Calculations on a neutral Mg-on-Ba antisite in tetragonal Ba2MgGa4Al3 (P-4m2) (30-atom cell, from the pure elements) with HSE06 (remark: doubtful: it includes the strain energy of another functional's geometry) yield a defect formation energy of 2.50 eV.